rev-vdW-DF2 run on (101)-oriented alpha-cristobalite SiO2 with 4.9 Q3 Si-OH surface sites per nm², band of the Si-O stretch of OH bonded to Si (mixed with the bend of OH bonded to Si; motion of the slab's own bonds; the lower in wavenumber of 2 such; 2 modes per cell) at the reacting site before the step O-SiMe3* + SiH(NMe2)3 → O-SiH(NMe2)2* + SiMe3(NMe2) (earlier: SiMe3(NMe2) binds at O-H and loses NMe2 as HNMe2), 1.6 nm² per periodic cell finished: bond length averaged over the stretching bonds = 1.645 Å